1. intermetallic Ag2ZnAl [P4/mmm, no. 123]: DFT-r2SCAN real part of the relative permittivity at 633 nm -9.3, ε_2 at 633 nm 26
2. thallium magnesium tin fluoride Tl4Mg3SnF12 [Im-3m, no. 229]: DFT-r2SCAN per-atom electron population of the occupied Sn(5p) states 0.8, centroid of the occupied Sn 5p PDOS (E_VBM = 0) -5.63 eV, per-atom electron population of the occupied F(2p) states 5.7, centroid of the occupied F 2p PDOS (E_VBM = 0) -3.94 eV